Computed values

RuCoNi(110) (I4mm), film thickness 10.8 Å | HSE03 | density of states within about 0.2 eV of the Fermi energy: 0.456 states/eV per atom | spin polarization near E$_F$: -23.99 % | largest single-site spin moment (m$_{max}$): 2.387 μ_B